Computed values

We ran HSE06 hybrid DFT on an aluminum interstitial in HfZrO4 (hafnium zirconate) in P-1 (ordered structure, atoms exchanged with the bulk elements) (remark: a lower state may be missing; not checked against measurements) and found that its energy of defect formation with the Fermi level at the gap centre is -1.13 eV, its ground-state defect charge for E_F − E_V = E_g/2 is 3 e, its E_f(q = +3, E_F = E_VBM) is -9.31 eV and its E_f(q = +1, E_F = E_VBM) is -0.46 eV.

When an O atom (bonded to 4 In; 3.18 Å from the defect) at interstitial H (charge +1; as a hydroxyl; nearest metals In at 2.6 Å, Zn at 2.6 Å, In at 2.7 Å, In at 2.9 Å and In at 3.0 Å) in amorphous In-Zn-O with In:Zn = 1:1 is calculated with HSE06 on r2SCAN geometries (remark: such values missed their lab check; a learned potential made the glass; includes a lasting rearrangement of the glass), the oxygen-17 quadrupolar coupling C_Q is 0.88 MHz.

We ran LDA on rescaled PBEsol geometries on the step along [0001] on the (10-10) surface of Ru in P63/mmc (unreconstructed, terrace ending in a close pair of planes, one layer high, from the vicinal (3-1-20) surface with terraces 6.7 Å wide, second lowest-energy edge termination in PBEsol, whose least coordinated atom is Ru with 5 neighbours) (remark: the same calculation in r2SCAN+rVV10 missed its lab check) and found that its formation energy per step-edge period is 1253 meV and its step energy per unit length is 296.9 meV/Å.

We ran r2SCAN + Boltzmann transport with a constant relaxation time on NbSe3 in P21/m (r2SCAN structure, axes b < a < c) (remark: this method missed its lab check on Hall coefficients for a constant mean free path; without dispersion, so weakly bound layers or chains may lie too far apart; so anisotropic that a polycrystal's value can lie far from the mean; numerically unsure, as it hardly conducts in one direction) and found that its orientation-averaged normal Hall coefficient at 295 K (low field, negative for n-type conduction) is -29.5 ×10⁻¹⁰ m³/C.

When hafnium incorporated on the tungsten sublattice in WO3 (tungstia) in P2_1/c is calculated with r2SCAN with HSE06 band edges, the ZPL of the conduction-band-to-defect transition (initial charge state -1) is 2.09 eV, the Franck-Condon shift d_FC for capture of an electron by a center of charge -1 is 1.11 eV, the average phonon energy ⟨ħω⟩ for electron trapping at a defect of charge -1 is 55 meV, the lower bound on the HR factor for electron capture at charge -1 is 20.2, the classical ΔE_b for nonradiative electron capture at charge -1 is 0.21 eV and the PL FWHM (300 K, electron capture, initial charge -1) is 0.66 eV.

When the gas-phase dissociative ionization e⁻ + Hf(OMe)2 → Hf(OMe) + OCH3⁺ (rearranged) + 2 e⁻ is calculated with CCSD(T)//ωB97X-D3(BJ) (remark: not checked against measurements), the thermochemical threshold at 0 K is 12.41 eV.

We ran HISS on interstitial F in amorphous In-Ga-Zn oxide (In:Ga:Zn = 10:1:1) (at a site where it rests at charge -1 as a fluoride ion, with F bonded to In at 2.07 Å, In at 2.21 Å, Fermi level at the conduction band minimum, against ½F2) (remark: a learned potential made the glass; not checked against measurements; one site in one model) and found that its defect formation energy, q = -1 is -3.78 eV.

We ran RPBE on atomic O adsorbed on bare NiAl(110) (coverage 1.08 per nm²) (remark: the same calculation in r2SCAN+rVV10 missed its lab check) and found that its ΔE_ads (negative means binding) is -5.67 eV and its adsorption energy with respect to 1/2 O2(g) is -2.77 eV.

We ran r2SCAN+rVV10//rev-vdW-DF2 on the reaction SiH3CH3* → SiH2CH3* + H* on Si-terminated MnP-type RhSi(011) (axes b < a < c) (remark: the same calculation in rev-vdW-DF2 missed its lab check) and found that its E_TS − E_IS, with the adsorbed reactant as initial state is 0.08 eV and its transition-state energy relative to the gas-phase reactant is -0.51 eV.

We ran DD-PBE0 on interstitial oxygen in amorphous indium gallium zinc oxide (In:Ga:Zn = 2:3:1) (site with a peroxide configuration at q = 0, O–Ga and O–In bonds of 1.94 and 2.12 Å on one O and 2.00 and 2.61 Å on the other, respectively, E_F at the CBM, referenced to ½O2) (remark: a learned potential made the glass; not checked against measurements, and a related check on crystals missed; one site in one model) and found that its defect formation energy, q = 0 is 1.17 eV.

We ran HSE06-D3//r2SCAN+rVV10 on H2O adsorbed on zinc-blende ZnS(110), with one H2S for each top Zn, a third of them split into SH and H (coverage 0.82 per nm², intact) (remark: not checked against measurements; the surface is metastable, as it has a lower form) and found that its ΔE_ads (negative means binding) is -0.50 eV.

We ran optB88-vdW//r2SCAN+rVV10 on the reaction MoO2Cl2 → MoO2Cl* + Cl* at a full inhibitor layer of (dimethylamino)trimethylsilane (bound by SiMe3(NMe2) + H* → SiC3H9* + C2H7N; 2.5 per nm²) on amorphous HfO2 with 6.7 OH/nm² (1.19 nm² surface unit cell) (remark: not checked against measurements; one patch of a glass that a learned potential made) and found that its E_TS relative to the separated reactants is 0.13 eV, its activation energy from the adsorbed state is 1.22 eV and its ΔE_TS, inhibited minus uninhibited surface, each at its best site is 1.64 eV.

When Dy-doped zinc-blende GaN (25% of cations replaced) (cell and ions relaxed to zero stress, single Ga36Dy12N48 SQS cell) is calculated with DFT (PBEsol) (remark: not checked against measurements), the a-axis lattice parameter is 4.678 Å.

When a rearranged form of amorphous Si3N4 with NH2 and NH, after replacing 1.7 NH2 per nm² by Br (1.16 nm² cell) is calculated with r2SCAN+rVV10 (remark: one patch of a glass that a learned potential made), the E_vac(modified) − E_vac(unmodified), each relative to the potential deep in the slab is 0.62 eV.

We ran RPBE + a wind-force scattering model on the jump of one host Ru atom into a neighboring Ru vacancy in Ru2Si in Pnma (2.75 Å jump with fractional vector -0.35, 0, 0.28, from the 4c Ru site whose nearest neighbor is Si at 2.45 Å to the 4c Ru site whose nearest neighbor is Si at 2.44 Å) (remark: the same calculation in r2SCAN missed its lab check; may depend on the cell's size; its sign is often wrong in transition metals) and found that its wind effective charge–resistivity product K for current along the hop direction (negative if the atom is pushed with the electrons) is -54 uOhm cm.

When the gas-phase reaction TiEt(OMe)3 → TiEt(OMe)2 + OMe is calculated with ωB97M-V//PBE0-D3(BJ) (remark: not checked against measurements; unsure, as CCSD(T) disagrees), the BDE_298 is 410.2 kJ/mol, the Gibbs free energy of reaction at 298 K and 1 bar is 357 kJ/mol, the Gibbs free energy of reaction at 500 K and 1 bar is 319 kJ/mol and the Gibbs free energy of reaction at 700 K and 1 bar is 280 kJ/mol.

We ran DFT-LDA on tetragonal (P42/nmc) ZrO2 with Sr on 3.12% of the cation sites and compensating vacancies on 1.56% of the O sites (clamped to the polar phase's (001) plane at -3% biaxial strain, in its own lowest orientation, one quasi-random Zr31SrO63 cell) (remark: not checked against measurements) and found that its shortest lattice parameter of the pseudocubic cell is 4.871 Å, its median of the three pseudocubic lattice parameters is 5.066 Å and its length of the longest pseudocubic cell edge is 5.163 Å.

We ran r2SCAN+rVV10 on La-doped m-HfO2 (P21/c), 12.5 cat% La, with 3.12% compensating O vacancies (cell and ions relaxed to zero stress, single Hf28La4O62 SQS cell) and found that its mass density is 9.525 g/cm3 and its effective polar optical phonon frequency is 319 cm-1.

When a vacancy on the silicon sublattice in NiSi2 (nickel disilicide) in Fm-3m is calculated with r2SCAN + defect scattering theory (remark: not checked against measurements; the real crystal may never be dilute in its defects), the residual resistivity increase per at.% of defects, dilute limit is 14.5 μΩ cm per at.%.

We ran ωB97M-V//ωB97X-D3(BJ) on the gas-phase dissociative electron attachment e⁻ + GeCl3(NEtMe) → GeCl3 + NEtMe⁻ (remark: not checked against measurements) and found that its thermochemical threshold at 0 K is 2.47 eV.

We ran optB88-vdW//rev-vdW-DF2 on CCHCHCC(a) → CHCHC(a) + C2(a), Al3Sc(111), Al/Sc termination (remark: the same calculation in rev-vdW-DF2 missed its lab check; the surface itself rearranges) and found that its E_TS − E_IS, with the adsorbed reactant as initial state is 0.87 eV.

When inward diffusion of O at the Ru/Si-terminated CsCl-type RuSi(110) surface (O coverage 1.4 × 10¹⁴ cm⁻², on-surface → subsurface (to 2.15 Å depth), lowest-energy site for each) is calculated with r2SCAN+rVV10 + harmonic transition-state theory on rescaled rev-vdW-DF2 geometries and vibrations (remark: not checked against measurements), the log10 of the rate coefficient in 1/s at 200 °C is -26.5, the log10 of the rate coefficient in 1/s at 300 °C is -19.7 and the log10 of the rate coefficient in 1/s at 400 °C is -14.9.

We ran r2SCAN meta-GGA on a Ga atom (bonded to 5 O; to 6 O without the defect; 2.21 Å from the defect) at an O vacancy holding two H (charge +2; as one H on metal and a hydroxyl; the missing O was bonded to 4 Ga; nearest metals Ga at 1.8 Å, Ga at 2.0 Å, Ga at 2.2 Å, Ga at 2.2 Å and Ga at 3.3 Å) in amorphous In-Ga-O with In:Ga = 1:2 (remark: not checked against measurements; a learned potential made the glass; without the cell's charged background, about 0.2 eV higher per unit of positive charge; with the core hole its sign may differ) and found that its Ga 1s binding energy shift without final-state effects, relative to the Ga average in the defect-free film is 0.28 eV and its defect-induced initial-state shift in the Ga 1s binding energy of the same atom is 0.40 eV.

We ran ωB97M-V//PBE0-D3(BJ) on the gas-phase reaction W(CH3)6 → W(CH2)(CH3)4 + CH4 (remark: not checked against measurements; a species has a lower, rearranged form) and found that its enthalpy of reaction at 298 K is 3.4 kJ/mol.